First-principles data

r2SCAN-D4/SMD//B3LYP-D4 run on the aqueous cleavage of the Si-Cl bond of SiCl3-Cl by F⁻, 3 further explicit waters, etchant at 1 mol/L, associative path (remark: this method missed its lab check; the change with temperature is unreliable; rough, as its top isn't a saddle) finished: log10 of the Eyring rate per bond in s⁻¹ (80 °C, 1 mol/L of etchant) = 5.5
LC-ωPBE-D3(BJ)/SMD//B3LYP-D4 run on aqueous cleavage of the Si-O bond of Si(CH3)-O at a corner of the cage Si4O6, whose other corners bear H (a cluster model of a low-k organosilicate) by HF, 3 additional explicit water molecules, 1 M etchant, associative mechanism (remark: this method missed its lab check; the change with temperature is unreliable) finished: log10 of the Eyring rate per bond in s⁻¹ (80 °C, 1 mol/L of etchant) = 2.3
LC-ωPBE-D3(BJ)/SMD//B3LYP-D4 run on H2PO4⁻-assisted Si–O hydrolysis step in the aqueous etching of SiO2 (modeled by the Si(OSiH3)2F-OSiH3 cluster), 3 additional explicit water molecules, 1 M etchant, associative mechanism (remark: this method missed its lab check; the change with temperature is unreliable) finished: log10 of the Eyring rate per bond in s⁻¹ (80 °C, 1 mol/L of etchant) = 3.2, log10 of the Eyring rate per bond in s⁻¹ (160 °C, 1 mol/L of etchant) = 3.1
PBE0-D3(BJ)/SMD//B3LYP-D4 run on aqueous SiH2(NH2)-NHSiH3 + H2O reaction (Si–N cleavage, cluster model of hydrogen-rich nitride or polysilazane), pure water, 3 explicit water molecules added, via the associative pathway (remark: this method missed its lab check; the change with temperature is unreliable; ωB97M-V's Si-N barriers are far below those from measured etch rates) finished: log10 of the Eyring rate per bond in s⁻¹ (80 °C, in pure water) = 0.5, log10 of the Eyring rate per bond in s⁻¹ (160 °C, in pure water) = 1.2
ωB97M-V/C-PCM//B3LYP-D4 run on aqueous cleavage of the Si-O bond of SiF3-OSO2OH (a cluster model of SiO2 in sulfuric acid) by water (helped by H3PO4), 3 additional explicit water molecules, 1 M etchant, associative mechanism (remark: this method missed its lab check; the change with temperature is unreliable; a lower path may exist) finished: log10 of the Eyring rate per bond in s⁻¹ (80 °C, 1 mol/L of etchant) = 8.2, log10 of the Eyring rate per bond in s⁻¹ (160 °C, 1 mol/L of etchant) = 9.2
r2SCAN-D4/SMD//B3LYP-D4 run on the aqueous cleavage of the In-O bond of InF2(H2O)-OIn(OH)2(H2O) (a cluster model of In2O3) by OH⁻, 3 further explicit waters, etchant at 1 mol/L, hydrolysis (remark: this method missed its lab check; the change with temperature is unreliable; the metal has fewer neighbors than in many solids, so may react far more easily than its film; the metal may hold too few waters; ωB97M-V's barriers on metals are below measured ones; forms with a further bridge, which can be much lower, were left out) finished: log10 of the Eyring rate per bond in s⁻¹ (80 °C, 1 mol/L of etchant) = 6.9
ωB97M-V/C-PCM//B3LYP-D4 run on oxidative attack of aqueous HO2⁻ on the Ge–Sn bond of the GeH3–SnH3 cluster model of GeSn, 3 extra explicit waters, c(etchant) = 1 mol/L, oxidation in one step (remark: this method missed its lab check; the change with temperature is unreliable) finished: log10 of the Eyring rate per bond in s⁻¹ (80 °C, 1 mol/L of etchant) = -2.8
PBE0-D3(BJ)/SMD//B3LYP-D4 run on aqueous oxidation of the Si-H bond of Si(OH)-H on an edge of a ten-atom cage cut from silicon and capped with H, as on a (100) face (a cluster model of silicon) by H2O2, 3 extra explicit H2O, [etchant] = 1 M, multistep oxidation pathway (remark: this method missed its lab check; the change with temperature is unreliable) finished: log10 of the Eyring rate per bond in s⁻¹ (80 °C, 1 mol/L of etchant) = -4.1
LC-ωPBE-D3(BJ)/SMD//B3LYP-D4 run on the aqueous cleavage of the Ge-O bond of GeH(GeH3)2-OH (a cluster model of germanium) by HF2⁻, 3 further explicit waters, etchant at 1 mol/L, associative path (remark: this method missed its lab check; the change with temperature is unreliable) finished: log10 of the Eyring rate per bond in s⁻¹ (80 °C, 1 mol/L of etchant) = 3.9
ωB97M-V/C-PCM//B3LYP-D4 run on Si–N bond rupture upon HF attack on the silicon nitride model compound Si(NH2)2(OH)-N(SiH3)2 in aqueous media, 3 additional explicit water molecules, 1 M etchant, associative mechanism (remark: this method missed its lab check; the change with temperature is unreliable; probably overstates the barrier, as another protonated group would leave first; another path, with a much lower barrier, may be taken instead; ωB97M-V's Si-N barriers are far below those from measured etch rates) finished: log10 of the Eyring rate per bond in s⁻¹ (80 °C, 1 mol/L of etchant) = 1.6
ωB97M-V/C-PCM//B3LYP-D4 run on aqueous-phase silicon–oxygen bond scission by OH⁻ in silicon oxynitride modeled as the Si(NH2)3-OSiH3 cluster, 3 additional explicit water molecules, 1 M etchant, associative mechanism (remark: this method missed its lab check; the change with temperature is unreliable) finished: log10 of the Eyring rate per bond in s⁻¹ (80 °C, 1 mol/L of etchant) = 0.4
LC-ωPBE-D3(BJ)/SMD//B3LYP-D4 run on the aqueous cleavage of the Si-Si bond of Si(OH)3-SiH3 (a cluster model of silicon) by OH⁻, 6 further explicit waters, etchant at 1 mol/L, associative path (remark: this method missed its lab check; the change with temperature is unreliable) finished: log10 of the Eyring rate per bond in s⁻¹ (80 °C, 1 mol/L of etchant) = 4.1
PBE0-D3(BJ)/SMD//B3LYP-D4 run on the aqueous cleavage of the Si-O bond of SiF3-OSi(OSiH3)3 (a cluster model of SiO2) by H3PO4, 3 further explicit waters, etchant at 1 mol/L, associative path (remark: this method missed its lab check; the change with temperature is unreliable) finished: log10 of the Eyring rate per bond in s⁻¹ (80 °C, 1 mol/L of etchant) = 3.8, log10 of the Eyring rate per bond in s⁻¹ (160 °C, 1 mol/L of etchant) = 3.4
r2SCAN-D4/SMD//B3LYP-D4 run on aqueous-phase reaction in which peroxyacetic acid oxidizes the Ge-Ge bond of the germanium model cluster GeHF2-GeH3, 3 extra explicit H2O, [etchant] = 1 M, multistep oxidation pathway (remark: this method missed its lab check; the change with temperature is unreliable; ωB97M-V's barriers for Ge and SiGe are far above those from measured etch rates) finished: log10 of the Eyring rate per bond in s⁻¹ (80 °C, 1 mol/L of etchant) = 3.3
ωB97M-V/C-PCM//B3LYP-D4 run on Ge-Ge bond-breaking step in germanium etching by aqueous F⁻ (cluster model GeH2(OH)-GeH3), 3 additional explicit water molecules, 1 M etchant, associative mechanism (remark: this method missed its lab check; the change with temperature is unreliable; ωB97M-V's barriers for Ge and SiGe are far above those from measured etch rates) finished: log10 of the Eyring rate per bond in s⁻¹ (80 °C, 1 mol/L of etchant) = -4.4
PBE0-D3(BJ)/SMD//B3LYP-D4 run on aqueous cleavage of the Si-H bond of Si(SiH3)3-H (a cluster model of silicon) by HF2⁻ with NH4⁺, extra explicit H2O: 3, etchant: 1 mol/L, preassociated, mechanism: associative (remark: this method missed its lab check; the change with temperature is unreliable) finished: log10 of the Eyring rate per bond in s⁻¹ (80 °C, 1 mol/L of preassociated etchant) = -1.4
PBE0-D3(BJ)/SMD//B3LYP-D4 run on cleavage of the Si–H bond in the SiH(GeH3)2–H cluster model of SiGe by HF2⁻ in aqueous solution, 3 additional explicit water molecules, 1 M etchant, associative mechanism (remark: this method missed its lab check; the change with temperature is unreliable) finished: log10 of the Eyring rate per bond in s⁻¹ (80 °C, 1 mol/L of etchant) = -0.3
LC-ωPBE-D3(BJ)/SMD//B3LYP-D4 run on the aqueous cleavage of the Si-N bond of SiF3-NHSiH3 (a cluster model of silicon nitride) by HF2⁻, 3 further explicit waters, etchant at 1 mol/L, associative path (remark: this method missed its lab check; the change with temperature is unreliable; ωB97M-V's Si-N barriers are far below those from measured etch rates) finished: log10 of the Eyring rate per bond in s⁻¹ (80 °C, 1 mol/L of etchant) = 7.4
DLPNO-CCSD(T)/CBS//B3LYP-D4 plus ωB97M-V/SMD solvation run on OH⁻-induced Si–C bond scission in Si(OSiH3)3–CH3 (low-k OSG cluster model) in aqueous solution, 3 additional explicit water molecules, 1 M etchant, associative mechanism (remark: this method missed its lab check; the change with temperature is unreliable; B3LYP-D4 and ωB97M-V disagree, so the saddle may be misplaced) finished: log10 of the Eyring rate per bond in s⁻¹ (80 °C, 1 mol/L of etchant) = -9.4
DLPNO-CCSD(T)/CBS//B3LYP-D4 plus ωB97M-V/SMD solvation run on Si nitride Si-N bond cleavage by HF2⁻ (Si(NH2)2F-NHSiH3 cluster, aqueous phase), 3 additional explicit water molecules, 1 M etchant, associative mechanism (remark: this method missed its lab check; the change with temperature is unreliable; probably overstates the barrier, as another protonated group would leave first; another path, with a much lower barrier, may be taken instead; ωB97M-V's Si-N barriers are far below those from measured etch rates) finished: log10 of the Eyring rate per bond in s⁻¹ (80 °C, 1 mol/L of etchant) = 3.9
r2SCAN-D4/SMD//B3LYP-D4 run on the aqueous cleavage of the Si-O bond of SiF2-O in the ring SiF2O(SiH2O)2 (a cluster model of strained SiO2) by acid hydrolysis with H3O⁺, 3 further explicit waters, etchant at 1 mol/L, associative path (remark: this method missed its lab check; the change with temperature is unreliable; probably too high, as the hydronium must stay beside the bond) finished: log10 of the Eyring rate per bond in s⁻¹ (80 °C, 1 mol/L of etchant) = 1.0, log10 of the Eyring rate per bond in s⁻¹ (160 °C, 1 mol/L of etchant) = 1.5
LC-ωPBE-D3(BJ)/SMD//B3LYP-D4 run on aqueous etching reaction in which HF acts with ethanoic acid to split the Si–N bond of Si(NH2)2(OH)-NHSiH3 (a model cluster for Si3N4), extra explicit H2O: 3, etchant: 1 mol/L, preassociated, mechanism: associative (remark: this method missed its lab check; the change with temperature is unreliable; probably overstates the barrier, as another protonated group would leave first; a lower path may exist; ωB97M-V's Si-N barriers are far below those from measured etch rates) finished: log10 of the Eyring rate per bond in s⁻¹ (80 °C, 1 mol/L of preassociated etchant) = 3.0
ωB97M-V/C-PCM//B3LYP-D4 run on OH⁻-induced cleavage in water of the Ge–Si bond in a Ge(OSiH3)3-SiH3 cluster representing SiGe below its native oxide layer, 3 additional explicit water molecules, 1 M etchant, associative mechanism (remark: this method missed its lab check; the change with temperature is unreliable; ωB97M-V's barriers for Ge and SiGe are far above those from measured etch rates) finished: log10 of the Eyring rate per bond in s⁻¹ (80 °C, 1 mol/L of etchant) = -2.1
PBE0-D3(BJ)/SMD//B3LYP-D4 run on oxidative attack of aqueous HO2⁻ on the Si–Ge bond of the SiH(SiH3)2–GeH3 cluster model of SiGe, 3 extra explicit H2O, [etchant] = 1 M, multistep oxidation pathway (remark: this method missed its lab check; the change with temperature is unreliable; ωB97M-V's barriers for Ge and SiGe are far above those from measured etch rates) finished: log10 of the Eyring rate per bond in s⁻¹ (80 °C, 1 mol/L of etchant) = 4.7
PBE0-D3(BJ)/SMD//B3LYP-D4 run on aqueous cleavage of the Ti-N bond of Ti(NH2)3-NHTi(NH2)3 (a cluster model of a nitrogen-rich nitride of Ti) by OH⁻, extra explicit H2O: 3, etchant: 1 mol/L, reaction type: hydrolysis (remark: this method missed its lab check; the change with temperature is unreliable; the metal has fewer neighbors than in many solids, so may react far more easily than its film; the metal may hold too few waters; ωB97M-V's barriers on metals are below measured ones; forms with a further bridge, which can be much lower, were left out) finished: log10 of the Eyring rate per bond in s⁻¹ (80 °C, 1 mol/L of etchant) = 9.0
PBE0-D3(BJ)/SMD//B3LYP-D4 run on the aqueous cleavage of the Si-O bond of Si(OSiH3)F2-OSiH3 (a cluster model of SiO2) by HF, 1 further explicit water, etchant at 1 mol/L, associative path (remark: this method missed its lab check; the change with temperature is unreliable) finished: log10 of the Eyring rate per bond in s⁻¹ (80 °C, 1 mol/L of etchant) = 3.4
PBE0-D3(BJ)/SMD//B3LYP-D4 run on aqueous etch step in which HF plus H3O⁺ breaks the Ge-O bond of Ge(OH)3-OH, extra explicit H2O: 3, etchant: 1 mol/L, preassociated, mechanism: associative (remark: this method missed its lab check; the change with temperature is unreliable) finished: log10 of the Eyring rate per bond in s⁻¹ (80 °C, 1 mol/L of preassociated etchant) = 5.5
r2SCAN-D4/SMD//B3LYP-D4 run on Si–N bond cleavage in Si(OH)3-NHCH3 (a cluster model of SiCN) by HF in aqueous solution, 3 additional explicit water molecules, 1 M etchant, associative mechanism (remark: this method missed its lab check; the change with temperature is unreliable; ωB97M-V's Si-N barriers are far below those from measured etch rates) finished: log10 of the Eyring rate per bond in s⁻¹ (80 °C, 1 mol/L of etchant) = 10.1
PBE0-D3(BJ)/SMD//B3LYP-D4 run on Ti–O bond cleavage in Ti(OH)3-OTi(OH)3 (a cluster model of TiO2) by HF together with H3O⁺ in aqueous solution, 3 additional explicit water molecules, 1 M preassociated etchant, incoming ligand binds to the metal first (remark: this method missed its lab check; the change with temperature is unreliable; the metal has fewer neighbors than in many solids, so may react far more easily than its film; the metal may hold too few waters; ωB97M-V's barriers on metals are below measured ones; forms with a further bridge, which can be much lower, were left out) finished: log10 of the Eyring rate per bond in s⁻¹ (80 °C, 1 mol/L of preassociated etchant) = 5.7
ωB97M-V/C-PCM//B3LYP-D4 run on the aqueous cleavage of the Si-O bond of Si(OH)3-OB(OH)2 (a cluster model of borosilicate glass) by water (helped by H3PO4), 3 further explicit waters, etchant at 1 mol/L, associative path (remark: this method missed its lab check; the change with temperature is unreliable) finished: log10 of the Eyring rate per bond in s⁻¹ (80 °C, 1 mol/L of etchant) = 0.1, log10 of the Eyring rate per bond in s⁻¹ (160 °C, 1 mol/L of etchant) = 0.2
r2SCAN-D4/SMD//B3LYP-D4 run on aqueous acid attack by H3O⁺ on cluster-modeled HfO2 (Hf(OH)3-OHf(OH)3) with hydrolytic Hf-O bond rupture, 1 further explicit water, etchant at 1 mol/L, hydrolysis (remark: this method missed its lab check; the change with temperature is unreliable; the metal has fewer neighbors than in many solids, so may react far more easily than its film; the metal may hold too few waters; with so few waters the separated reactants lie too high, so the etchant seems too reactive; ωB97M-V's barriers on metals are below measured ones; forms with a further bridge, which can be much lower, were left out) finished: log10 of the Eyring rate per bond in s⁻¹ (80 °C, 1 mol/L of etchant) = 4.4, log10 of the Eyring rate per bond in s⁻¹ (160 °C, 1 mol/L of etchant) = 5.8
LC-ωPBE-D3(BJ)/SMD//B3LYP-D4 run on F⁻-mediated splitting of Si(OSiH3)(OH)F-OSiH3 (SiO2 model cluster) at its Si–O bond under aqueous conditions, 3 additional explicit water molecules, 1 M etchant, associative mechanism (remark: this method missed its lab check; the change with temperature is unreliable) finished: log10 of the Eyring rate per bond in s⁻¹ (80 °C, 1 mol/L of etchant) = -0.8